First-principles data

With r2SCAN+D4, we obtain for CuScSe2 (P3m1) a total magnetic moment per atom of 0.0 μ_B/atom.